First-principles data

α-PbO2-type germanium oxide by PET-OMAD-S (machine-learned potential) → Voigt–Reuss–Hill shear modulus 131.6 GPa, aggregate Young's modulus Y (VRH) 332.9 GPa, Poisson's ratio (Hill) 0.265, longitudinal wave speed c_L in a polycrystal 8.091 km/s, polycrystalline transverse sound velocity 4.578 km/s, Debye characteristic temperature from elastic data 722.8 K [measured: GeO2 (amorphous): Poisson's ratio = 0.192, longitudinal speed of sound = 3.61 km/s (290 K); GeO2 (amorphous, glass): Young's modulus = 43.3 GPa; GeO2 (amorphous, vitreous): shear modulus = 18.9 GPa (77 K); GeO2 (rutile, P42/mnm): transverse speed of sound = 4.9 km/s (298 K); GeO2 (tetragonal, P42/mnm): Debye temperature = 870 K]
AlAuSc₂ in P4/mmm, No. 123 by r²SCAN (remark: doubtful) → Voigt–Reuss–Hill shear modulus 30.24 GPa, Poisson's ratio (Hill) 0.353, longitudinal wave speed c_L in a polycrystal 4.473 km/s, polycrystalline transverse sound velocity 2.130 km/s, Debye characteristic temperature from elastic data 264.8 K
CdAg₂GeS₂Se₂ in Fmm2, No. 42 by MACE-MPA-0+D3(BJ) (machine-learned potential) → Voigt–Reuss–Hill shear modulus 9.99 GPa, aggregate Young's modulus Y (VRH) 28.25 GPa, Poisson's ratio (Hill) 0.414, longitudinal wave speed c_L in a polycrystal 3.586 km/s, polycrystalline transverse sound velocity 1.375 km/s, Debye characteristic temperature from elastic data 159.9 K
Ga₁₂AuPtSr₂ in I4/mmm, No. 139 by PET-OMAD-S (machine-learned potential) → Voigt–Reuss–Hill shear modulus 22.44 GPa, aggregate Young's modulus Y (VRH) 60.53 GPa, elastic tensor component C11 91.17 GPa, elastic tensor component C12 51.31 GPa, elastic tensor component C13 56.19 GPa, elastic tensor component C33 90.30 GPa
ZnCd₃S₂Te₂ in R3m, No. 160 by Stillinger-Weber (force field) → Voigt–Reuss–Hill shear modulus 27.65 GPa, aggregate Young's modulus Y (VRH) 70.79 GPa, elastic tensor component C11 88.88 GPa, elastic tensor component C12 33.75 GPa, elastic tensor component C13 34.13 GPa, elastic tensor component C33 102.5 GPa
HgPtVLi in F4̄3m, No. 216, fixed LiVPtZn cell by PBEsol → Voigt–Reuss–Hill shear modulus 50.29 GPa, aggregate Young's modulus Y (VRH) 142.0 GPa, elastic tensor component C11 287.8 GPa, elastic tensor component C12 257.1 GPa, elastic tensor component C44 105.0 GPa
TaV2W2Si10 in I4/mmm by MACE-MPA-0 (machine-learned potential) → Voigt–Reuss–Hill shear modulus 146.7 GPa, aggregate Young's modulus Y (VRH) 364.5 GPa, elastic tensor component C11 368.1 GPa, elastic tensor component C12 175.3 GPa, elastic tensor component C13 126.3 GPa, elastic tensor component C33 541.6 GPa
CrSO₄ in C2/c, No. 15 by PBEsol → Voigt–Reuss–Hill shear modulus 14.82 GPa, aggregate Young's modulus Y (VRH) 35.03 GPa, maximum atom-resolved spin moment 3.625 μB, median optical excitation energy 9.711 eV, Poisson's ratio (Hill) 0.182, longitudinal wave speed c_L in a polycrystal 3.598 km/s
FeGa₃La₄O₁₂ in P1̄, No. 2 by PBEsol → Voigt–Reuss–Hill shear modulus 79.45 GPa, aggregate Young's modulus Y (VRH) 206.6 GPa, maximum atom-resolved spin moment 3.853 μB, Poisson's ratio (Hill) 0.300, longitudinal wave speed c_L in a polycrystal 6.254 km/s, polycrystalline transverse sound velocity 3.343 km/s
SnZn₃O in Pm3̄m, No. 221 by SevenNet-0 (machine-learned potential) (remark: doubtful: the cell is unstable against strain in DFT) → Voigt–Reuss–Hill shear modulus 12.66 GPa, aggregate Young's modulus Y (VRH) 35.37 GPa, elastic tensor component C11 71.09 GPa, elastic tensor component C12 49.87 GPa, elastic tensor component C44 14.25 GPa, Poisson's ratio (Hill) 0.397
AlIn₂N₂As in Cm, No. 8 by PET-MAD-S 1.6 (machine-learned potential) → Voigt–Reuss–Hill shear modulus 49.57 GPa, aggregate Young's modulus Y (VRH) 129.5 GPa, Poisson's ratio (Hill) 0.307, theoretical Vickers hardness (H_v, empirical model) 7.485 GPa, longitudinal wave speed c_L in a polycrystal 5.477 km/s, polycrystalline transverse sound velocity 2.892 km/s
FeCs₂F₅ in P4/mmm, No. 123 by PET-OMat-S (machine-learned potential) → Voigt–Reuss–Hill shear modulus 11.29 GPa, aggregate Young's modulus Y (VRH) 28.68 GPa, maximum zone-centre phonon frequency ω_max of the modelled cell 491.4 cm-1, Poisson's ratio (Hill) 0.270, longitudinal wave speed c_L in a polycrystal 3.087 km/s, polycrystalline transverse sound velocity 1.732 km/s